{"formula": "CsBiF₄", "sg": "Cmcm", "xc": "HSE06", "calculated least direct gap [eV]": 4.66, "calculated band gap with spin-orbit coupling [eV]": 3.63, "calculated least direct gap with spin-orbit coupling [eV]": 3.63}
{"formula": "CsTmS₂", "sg": "P6₃/mmc", "xc": "r²SCAN+rVV10", "remark": "4f levels left out", "calculated least direct gap [eV]": 3.21}
{"formula": "Na3La2CeTe6", "sg": "C2/m", "xc": "HSE06", "calculated least direct gap [eV]": 2.25}
{"formula": "Tl₃TbBi₂S₆", "sg": "C2/m", "xc": "r²SCAN+rVV10", "remark": "4f levels left out", "calculated least direct gap [eV]": 1.63}
{"formula": "LiNiUS₃", "sg": "P2₁/m", "xc": "HSE06", "calculated least direct gap [eV]": 1.13}
{"formula": "LiHgBr₃", "sg": "Cmc2₁", "xc": "HSE06", "calculated least direct gap [eV]": 2.89, "calculated band gap with spin-orbit coupling [eV]": 2.80, "calculated least direct gap with spin-orbit coupling [eV]": 2.81}
{"formula": "KLiBeF₄", "sg": "P6₃", "xc": "HSE06", "calculated least direct gap [eV]": 9.29, "calculated band gap with spin-orbit coupling [eV]": 9.20}
{"formula": "La₃SbO₃", "sg": "C2/m", "xc": "HSE06", "calculated least direct gap [eV]": 1.42, "calculated band gap with spin-orbit coupling [eV]": 1.26, "calculated least direct gap with spin-orbit coupling [eV]": 1.41}